First-principles data

* Li6ZnI8 [Fm-3m]: r2SCAN+rVV10 nearest-neighbour bond length d(Zn–I) 2.87 angstrom, nearest-neighbour bond length d(Li–I) 2.96 angstrom
* monoclinic Bi₃O₄F [C2, No. 5]: DFT (r2SCAN) nearest-neighbour bond length d(Bi–O) 2.08 angstrom, nearest-neighbour bond length d(Bi–F) 2.51 angstrom
* WMoSe2S2 [P3m1]: r2SCAN+rVV10 nearest-neighbour bond length d(Mo–S) 2.42 angstrom, nearest-neighbour bond length d(W–S) 2.42 angstrom, nearest-neighbour bond length d(Mo–Se) 2.51 angstrom, nearest-neighbour bond length d(W–Se) 2.52 angstrom
* orthorhombic Y₆Ag₅Al [Cmmm, No. 65]: DFT (r2SCAN) nearest-neighbour bond length d(Y–Ag) 3.07 angstrom, nearest-neighbour bond length d(Y–Al) 3.15 angstrom
* monoclinic SrNiPuO₆ [C2/c, No. 15]: r2SCAN+U nearest-neighbour bond length d(Ni–O) 1.88 angstrom, nearest-neighbour bond length d(Pu–O) 1.94 angstrom, nearest-neighbour bond length d(Sr–O) 2.49 angstrom
* C6H10ClNO [C2/c]: r2SCAN+rVV10 nearest-neighbour bond length d(H–N) 1.03 angstrom, nearest-neighbour bond length d(C–H) 1.09 angstrom, nearest-neighbour bond length d(C–O) 1.25 angstrom, nearest-neighbour bond length d(C–Cl) 1.82 angstrom
* Zr2CP [R-3m]: DFT (r2SCAN) nearest-neighbour bond length d(Zr–C) 2.38 angstrom, nearest-neighbour bond length d(Zr–P) 2.64 angstrom
* monoclinic Cs₂Li₂CdF₆ [C2/m, No. 12]: DFT (r2SCAN) nearest-neighbour bond length d(Li–F) 1.77 angstrom, nearest-neighbour bond length d(Cd–F) 2.24 angstrom, nearest-neighbour bond length d(Cs–F) 3.09 angstrom
* rhombohedral RbAgB₂Cl₈ [R-3, No. 148]: r2SCAN+rVV10 nearest-neighbour bond length d(B–Cl) 1.85 angstrom, nearest-neighbour bond length d(Ag–Cl) 2.76 angstrom, nearest-neighbour bond length d(Rb–Cl) 3.44 angstrom
* monoclinic Sc₂Ta₃Ge₄ [P2₁/c, No. 14]: DFT (r2SCAN) NN Ge–Ge separation 2.57 angstrom, nearest-neighbour bond length d(Ta–Ge) 2.58 angstrom, nearest-neighbour bond length d(Sc–Ge) 2.74 angstrom
* orthorhombic Fr₂NpO₃ [Cmc2₁, No. 36]: r2SCAN+U nearest-neighbour bond length d(Np–O) 2.04 angstrom, nearest-neighbour bond length d(Fr–O) 3.07 angstrom
* cubic VCrCoSi [F-43m, No. 216]: DFT (r2SCAN) nearest-neighbour bond length d(Cr–Si) 2.44 angstrom, nearest-neighbour bond length d(V–Co) 2.44 angstrom, nearest-neighbour bond length d(V–Cr) 2.44 angstrom
* Th7Ru3 [P63mc]: DFT (r2SCAN) nearest-neighbour bond length d(Th–Ru) 2.82 angstrom
* V(SO4)2 [C2/m]: r2SCAN+U+rVV10 nearest-neighbour bond length d(S–O) 1.41 angstrom, nearest-neighbour bond length d(V–O) 1.89 angstrom
* orthorhombic Ca₄NiSn₈ [Pmm2, No. 25]: DFT (r2SCAN) nearest-neighbour bond length d(Ni–Sn) 2.48 angstrom, NN Sn–Sn separation 2.94 angstrom, nearest-neighbour bond length d(Ca–Sn) 3.25 angstrom
* hexagonal DyCuSn [P6₃mc, No. 186]: DFT (r2SCAN) nearest-neighbour bond length d(Cu–Sn) 2.69 angstrom, nearest-neighbour bond length d(Dy–Cu) 2.89 angstrom
* CaTcIrSi2 [I-4m2]: DFT (r2SCAN) nearest-neighbour bond length d(Ir–Si) 2.39 angstrom, nearest-neighbour bond length d(Tc–Si) 2.39 angstrom, nearest-neighbour bond length d(Ca–Tc) 3.21 angstrom
* orthorhombic Ba₅Au₂Ge₂ [Cmce, No. 64]: DFT (r2SCAN) NN Ge–Ge separation 2.60 angstrom, nearest-neighbour bond length d(Ba–Au) 3.37 angstrom, nearest-neighbour bond length d(Ba–Ge) 3.44 angstrom
* trigonal Y₂ZrRh₃ [P-3m1, No. 164]: DFT (r2SCAN) nearest-neighbour bond length d(Y–Rh) 2.82 angstrom, nearest-neighbour bond length d(Zr–Rh) 2.86 angstrom
* cubic CrMnBeAl [F-43m, No. 216]: DFT (r2SCAN) nearest-neighbour bond length d(Cr–Be) 2.50 angstrom, nearest-neighbour bond length d(Cr–Mn) 2.50 angstrom, nearest-neighbour bond length d(Mn–Al) 2.50 angstrom
* triclinic Rb₆InP₃ [P1, No. 1]: r2SCAN+rVV10 nearest-neighbour bond length d(In–P) 2.53 angstrom, nearest-neighbour bond length d(Rb–P) 3.29 angstrom, NN Rb–Rb separation 3.33 angstrom
* orthorhombic BaYCu₁₀ [Pmmm, No. 47]: DFT (r2SCAN) NN Cu–Cu separation 2.45 angstrom, nearest-neighbour bond length d(Y–Cu) 2.88 angstrom, nearest-neighbour bond length d(Ba–Cu) 3.06 angstrom
* cubic TiVW₂ [F-43m, No. 216]: DFT (r2SCAN) nearest-neighbour bond length d(Ti–V) 2.72 angstrom, nearest-neighbour bond length d(V–W) 2.72 angstrom, NN W–W separation 2.72 angstrom
* hexagonal BaAl₃ [P6₃/mmc, No. 194]: DFT (r2SCAN) NN Al–Al separation 2.75 angstrom, nearest-neighbour bond length d(Ba–Al) 3.55 angstrom